LC-ωPBE + transition-state theory with a kT/h prefactor gives a Ge dangling bond backed by two Si and one Ge near the interface of SiO$_{2}$ on relaxed Si$_{0.75}$Ge$_{0.25}$(001) (0.9 Å into the Si0.75Ge0.25 from interface 1, total charge 0, reaction: Ge• + H2O → Ge-OH + H) (remark: one path at one site in one model; the released atom ends up bonded, not free; an end point may not be fully relaxed; not checked against measurements) a common logarithm of the forward rate coefficient in s⁻¹, with zero-point correction, at 125 °C of 3.6, a common logarithm of the forward rate coefficient in s⁻¹, with zero-point correction, at 400 °C of 7.6, a zero-point-corrected log10 of the reverse reaction rate in s⁻¹ at 125 °C of 2.9 and a zero-point-corrected log10 of the reverse reaction rate in s⁻¹ at 400 °C of 7.2. r2SCAN+rVV10 gives an adatom of N on free-standing monolayer WSi2N4 (remark: not checked against measurements) a binding energy of the free neutral atom to the sheet (positive if bound) of 0.12 eV. transition-state theory on r2SCAN+rVV10 predicts that the reaction AsH2* + H* → AsH* + H2(g) (elimination from an adsorbed fragment; the group's H leaves with the other site's H) at two bonded surface atoms (Ge-AsH2 and Ge-H) on (110)-oriented Si with an otherwise H-saturated surface (in-plane supercell area of 1.25 nm²) (remark: not checked against measurements) has a log_10 of the elementary rate constant k in s⁻¹ for passage over the barrier at T = 400 °C of 1.0, a log_10 of the elementary rate constant k in s⁻¹ for passage over the barrier at T = 600 °C of 4.0, a log_10 of the elementary rate constant k in s⁻¹ for passage over the barrier at T = 800 °C of 5.9 and a log_10 of the elementary rate constant k in s⁻¹ for passage over the barrier at T = 1000 °C of 7.2. LAK on r2SCAN geometries predicts that a Zn atom (bonded to 5 O; to 4 O without the defect; 2.41 Å from the defect) at interstitial H (charge -1; as a hydroxyl; nearest metals Zn at 2.4 Å, Zn at 2.6 Å, Ga at 2.7 Å, In at 2.7 Å and In at 3.0 Å) in non-crystalline In–Ga–Zn oxide with [In]:[Ga]:[Zn] = 3:2:1 (remark: such values missed their lab check; a learned potential made the glass; metals trap two of the electrons, and in HSE06 such forms are almost never as stable as charge +1; includes a lasting rearrangement of the glass) has a ⁶⁷Zn C_Q of 17.0 MHz. r2SCAN gives an O atom (bonded to 2 In and 1 Ga; 3.19 Å from the defect) at an O vacancy (charge +2; the missing O was bonded to 1 In and 2 Ga; nearest metals Ga at 2.1 Å, Ga at 2.2 Å, In at 2.3 Å, Ga at 3.2 Å and In at 3.5 Å) in amorphous ternary oxide containing indium and gallium in a mole ratio of 2 to 1 (remark: such values missed their lab check; a learned potential made the glass) a ¹⁷O NMR quadrupolar coupling parameter C_Q of 4.46 MHz and an asymmetry η$_{Q}$ of the quadrupole coupling tensor of 0.69. PW6B95-D3(BJ)//ωB97X-D3(BJ) gives the gas-phase abstraction Co(Me-amd)2 + H → Co(CH3NC(CH3)NCH2)(Me-amd) + H2 (Me-amd: N,N'-dimethylacetamidinate) (remark: the same calculation in ωB97M-V missed its lab check on transition metals' reaction enthalpies; spin-contaminated) a ΔH$_{r}$(T = 298 K) of -88.5 kJ/mol. rev-vdW-DF2 predicts that *CH$_{2}$CHCHO + *O → *CH$_{2}$CHCO + *OH on Ni(111) (remark: this method missed its lab check) has a ΔE‡ from the separately adsorbed reactants of 1.37 eV. ωB97M-V/SMD//B3LYP-D4 gives the intermediate in the aqueous cleavage of the Ge-Si bond of GeH2(SiH3)-SiH3 (a cluster model of SiGe) by water (4 further explicit waters, in pure water, direct path with no adduct; at this point: with the bond broken and a new group on the center) a net atomic charge of the germanium centre from intrinsic atomic orbitals of 0.61 e and an IAO atomic charge on the departing Si atom of -0.27 e.